DFT results

Within r2SCAN, an O atom (bonded to 1 In and 2 Ga; 2.69 Å from the defect) at an O vacancy holding one H (charge +1; as H on metal; the missing O was bonded to 3 Ga; nearest metals Ga at 1.9 Å, Ga at 1.9 Å, Ga at 2.6 Å, In at 3.2 Å and Ga at 3.3 Å) in amorphous In-Ga oxide (In:Ga = 1:2) (remark: not checked against measurements; a learned potential made the glass; without the cell's charged background, about 0.2 eV higher per unit of positive charge; with the core hole its sign may differ) is found to have a ΔEB(O 1s, initial state) with respect to the pristine-film O average of 0.11 eV and a change in the atom's initial-state O 1s binding energy on introducing the defect of -0.09 eV.
Within r2SCAN, an O atom (bonded to 1 In, 1 Ga and 1 Zn; 2.54 Å from the defect) at an O vacancy holding one H (charge +1; as H on metal; the missing O was bonded to 2 In and 2 Ga; nearest metals Ga at 1.9 Å, Ga at 2.2 Å, In at 2.4 Å, In at 2.4 Å and Zn at 3.5 Å) in amorphous oxide with a metal composition of In:Ga:Zn = 2:3:1 (remark: not checked against measurements; a learned potential made the glass; without the cell's charged background, about 0.2 eV higher per unit of positive charge; with the core hole its sign may differ) is found to have a ΔEB(O 1s, initial state) with respect to the pristine-film O average of 0.11 eV and a change in the atom's initial-state O 1s binding energy on introducing the defect of 0.26 eV.
Within r2SCAN, an O atom (bonded to 2 In and 1 Zn; 2.43 Å from the defect) at interstitial H (charge -1; as H on metal; nearest metals Zn at 1.6 Å, Zn at 1.9 Å, In at 2.2 Å, Zn at 3.0 Å and In at 3.4 Å) in amorphous oxide of In and Zn in the atomic ratio 1:2 (remark: not checked against measurements; a learned potential made the glass; usually not the lowest form at this charge; without the cell's charged background, about 0.2 eV higher per unit of positive charge; with the core hole its sign may differ) is found to have a ΔEB(O 1s, initial state) with respect to the pristine-film O average of -0.04 eV and a change in the atom's initial-state O 1s binding energy on introducing the defect of -0.02 eV.
Within r2SCAN, an O atom (bonded to 4 In; 3.41 Å from the defect) at interstitial H (charge +1; as a hydroxyl; nearest metals In at 2.6 Å, Ga at 2.6 Å, Ga at 2.7 Å, In at 2.9 Å and In at 2.9 Å) in amorphous oxide of In and Ga in the atomic ratio 3:1 (remark: not checked against measurements; a learned potential made the glass; without the cell's charged background, about 0.2 eV higher per unit of positive charge; with the core hole its sign may differ) is found to have a ΔEB(O 1s, initial state) with respect to the pristine-film O average of 0.03 eV and a change in the atom's initial-state O 1s binding energy on introducing the defect of 0.12 eV.
An O atom (bonded to 1 In and 2 Ga; 3.19 Å from the defect) at an O vacancy (charge 0; the missing O was bonded to 1 In and 2 Ga; nearest metals Ga at 1.6 Å, Ga at 2.1 Å, In at 2.2 Å, Ga at 3.0 Å and Ga at 3.3 Å) in amorphous oxide of In and Ga in the atomic ratio 1:5 was studied in r2SCAN (remark: not checked against measurements; a learned potential made the glass; with the core hole its sign may differ), where its ΔEB(O 1s, initial state) with respect to the pristine-film O average equals -0.50 eV and its change in the atom's initial-state O 1s binding energy on introducing the defect equals -0.32 eV.
An O atom (bonded to 2 Ga and 1 Zn; 2.91 Å from the defect) at an O vacancy (charge +2; the missing O was bonded to 2 Ga and 1 Zn; nearest metals Zn at 2.2 Å, Ga at 2.4 Å, Ga at 2.9 Å, Zn at 3.3 Å and Ga at 3.3 Å) in amorphous oxide of Ga and Zn in the atomic ratio 5:1 was studied in r2SCAN (remark: not checked against measurements; a learned potential made the glass; includes a lasting rearrangement of the glass; without the cell's charged background, about 0.2 eV higher per unit of positive charge; with the core hole its sign may differ), where its ΔEB(O 1s, initial state) with respect to the pristine-film O average equals -0.30 eV and its change in the atom's initial-state O 1s binding energy on introducing the defect equals 0.24 eV.
Within r2SCAN, an O atom (bonded to 4 Zn; 3.72 Å from the defect) at an O vacancy (charge 0; the missing O was bonded to 1 Ga and 3 Zn; nearest metals Zn at 1.4 Å, Ga at 1.7 Å, Zn at 1.9 Å, Zn at 2.4 Å and Zn at 3.4 Å) in amorphous Ga-Zn oxide (Ga:Zn = 1:2) (remark: not checked against measurements; a learned potential made the glass; with the core hole its sign may differ) is found to have a ΔEB(O 1s, initial state) with respect to the pristine-film O average of 0.09 eV and a change in the atom's initial-state O 1s binding energy on introducing the defect of 0.08 eV.
Within r2SCAN, an O atom (bonded to 4 Zn; 3.46 Å from the defect) at an O vacancy holding two H (charge +2; as one H on metal and a hydroxyl; the missing O was bonded to 4 Zn; nearest metals Zn at 1.7 Å, Zn at 2.0 Å, Zn at 2.2 Å, Zn at 2.6 Å and In at 3.1 Å) in amorphous In-Zn oxide (In:Zn = 1:5) (remark: not checked against measurements; a learned potential made the glass; includes a lasting rearrangement of the glass; without the cell's charged background, about 0.2 eV higher per unit of positive charge; with the core hole its sign may differ) is found to have a ΔEB(O 1s, initial state) with respect to the pristine-film O average of 0.33 eV and a change in the atom's initial-state O 1s binding energy on introducing the defect of -0.01 eV.